gaseous Ni(C2H4)(CO), name: carbonyl(ethylene)nickel by binary-encounter-Bethe (BEB) theory on Hartree-Fock orbitals with an ωB97M-V threshold (remark: not checked against measurements; its ionization threshold is unsure; Hartree-Fock's electronic state may differ from DFT's) => peak value of the total electron ionisation cross-section Q_ion 11.0 Å², E(σ_max) for electron-impact ionization 98 eV